Pt5ZnAs [P4/mmm], neutral B interstitial, vs. pure elements, 28 atoms/cell / vdW-DF-C09 (remark: doubtful: it includes the strain energy of another functional's geometry) / formation energy E_f: 0.4 eV
Au3In4Sb2 [P3m1], neutral native In interstitial, vs. pure elements, 36 atoms/cell / PET-OMAD-S (machine-learned potential) (remark: doubtful: the cell, or its vacuum, may be too small for this result) / formation energy E_f: 1.3 eV
Ga5As4Sb [I-4m2], neutral Cu interstitial, 30-atom cell, from the pure elements / BEEF-vdW (remark: doubtful: it includes the strain energy of another functional's geometry) / formation energy E_f: 1.9 eV
AuSn3 [C2], neutral native Au interstitial, supercell size: 32 atoms, chemical potential limit: Sn-rich / r2SCAN meta-GGA (remark: doubtful: it includes the strain energy of another functional's geometry) / formation energy E_f: 0.1 eV
half-Heusler YbPtSb, neutral native Yb interstitial, vs. pure elements, 24 atoms/cell / HSE06 hybrid DFT (remark: doubtful: it includes the strain energy of another functional's geometry) / formation energy E_f: -0.8 eV
SnSi4C2Ge3 [Cm], neutral native C interstitial, vs. pure elements, 30 atoms/cell / DFT (PBEsol) / formation energy E_f: 1.2 eV
CrPt2 [Fmmm], neutral B interstitial, 36-atom cell, Cr-rich / r2SCAN meta-GGA / formation energy E_f: 0.7 eV
Pb6SSe3Te2 [C2/m], neutral native Pb interstitial, vs. pure elements, 36 atoms/cell / r2SCAN meta-GGA (remark: doubtful) / formation energy E_f: 2.2 eV
Cd4SSe3 [Pm], neutral antisite Se on the S sublattice (site 1 of 2), vs. pure elements, 32 atoms/cell / DFT (PBEsol) / formation energy E_f: 0.1 eV
Zr4N [Pm-3m], neutral Zr monovacancy (12-fold site), supercell size: 40 atoms, chemical potential limit: N-rich / vdW-DF3-opt2 (remark: doubtful) / formation energy E_f: 1.3 eV
Ga3Al2P3Sb2 [Cm], neutral P monovacancy (site 1 of 2), vs. pure elements, 30 atoms/cell / DFT-LDA (remark: doubtful: it includes the strain energy of another functional's geometry) / formation energy E_f: 3.6 eV
Rh6In3B2Sn2 [P-62m], neutral Rh monovacancy, vs. pure elements, 26 atoms/cell / PET-OMAD-S (machine-learned potential) / formation energy E_f: 1.9 eV
NaBiTi2O6 (sodium bismuth titanate) [P4mm], neutral O monovacancy (4-fold site), vs. pure elements, 30 atoms/cell / DFT (PBEsol) / formation energy E_f: 4.3 eV
MgCdZnO3 [P2/m], neutral Mg-on-Zn antisite (site 1 of 2), 24-atom cell, from the pure elements / HSE06 hybrid DFT (remark: doubtful: it includes the strain energy of another functional's geometry) / formation energy E_f: -2.7 eV
Nb4GeSe8 [P-1], neutral antisite Ge on the Nb sublattice (site 1 of 2), vs. pure elements, 26 atoms/cell / r2SCAN+rVV10 / formation energy E_f: 3.7 eV
UOs2Si2 [C2/m], neutral Si monovacancy, vs. pure elements, 30 atoms/cell / PET-OMat-S (machine-learned potential) / formation energy E_f: 3.5 eV
TiMnTe4 [P-3m1], neutral antisite Ti on the Te sublattice (next to 3 Mn), vs. pure elements, 24 atoms/cell / r2SCAN meta-GGA (remark: doubtful: it includes the strain energy of another functional's geometry) / formation energy E_f: 1.1 eV
Al5P4Sb [Cm], neutral P monovacancy (site 3 of 4), vs. pure elements, 50 atoms/cell / MACE-MPA-0 (machine-learned potential) / formation energy E_f: 3.4 eV
FeB-type YCu, neutral native Cu interstitial, supercell size: 32 atoms, chemical potential limit: Cu-rich / DFT (PBEsol) / formation energy E_f: 1.1 eV
TiNi4Cu [F-43m], neutral Cu monovacancy, vs. pure elements, 24 atoms/cell / SevenNet-0 (machine-learned potential) / formation energy E_f: 1.5 eV
ZrRh2Cu [P4/mmm], neutral Zr vacancy, 32-atom cell, from the pure elements / PET-OMat-S (machine-learned potential) / formation energy E_f: 4.9 eV
InClBr2 [C2], neutral antisite Cl on the Br sublattice (site 1 of 2), vs. pure elements, 32 atoms/cell / DFT-LDA / formation energy E_f: -0.2 eV
TaW3S3Se5 [Pm], neutral antisite Se on the S sublattice (site 1 of 3), vs. pure elements, 24 atoms/cell / rVV10 / formation energy E_f: 0.7 eV
Ni2Cu3Al3 [P-62m], neutral antisite Al on the Ni sublattice, vs. pure elements, 24 atoms/cell / r2SCAN meta-GGA / formation energy E_f: 1.5 eV
WMoRu5Co [Amm2], neutral antisite W on the Co sublattice, vs. pure elements, 32 atoms/cell / DFT (PBEsol) / formation energy E_f: 0.9 eV
MgLa2Ni4Ge3 [P-4m2], neutral La monovacancy, vs. pure elements, 30 atoms/cell / DFT-LDA (remark: doubtful: it includes the strain energy of another functional's geometry) / formation energy E_f: 4.5 eV
Cu5Ge [C2/m], neutral antisite Cu on the Ge sublattice, supercell size: 36 atoms, chemical potential limit: Cu-rich / DFT-LDA (remark: doubtful: it includes the strain energy of another functional's geometry) / formation energy E_f: 0.3 eV
CuInHf2O6 [R3], neutral Cu monovacancy, vs. pure elements, 70 atoms/cell / rVV10 / formation energy E_f: -0.3 eV
CdZn7Se2Te6 [Pmm2], neutral Te monovacancy (site 3 of 4), vs. pure elements, 32 atoms/cell / HSE06 hybrid DFT (remark: doubtful: it includes the strain energy of another functional's geometry) / formation energy E_f: 3.0 eV
In3GaAl4N8 [Pm], neutral N monovacancy (site 1 of 8), vs. pure elements, 32 atoms/cell / MS-PBEl (remark: doubtful: it includes the strain energy of another functional's geometry) / formation energy E_f: 4.2 eV
KNaTiF6 [P312], neutral Cu interstitial, vs. pure elements, 27 atoms/cell / r2SCAN meta-GGA / formation energy E_f: 2.7 eV
Au12Ag3Cu [P4/mmm], neutral native Ag interstitial, vs. pure elements, 32 atoms/cell / DFT (PBEsol) / formation energy E_f: 3.5 eV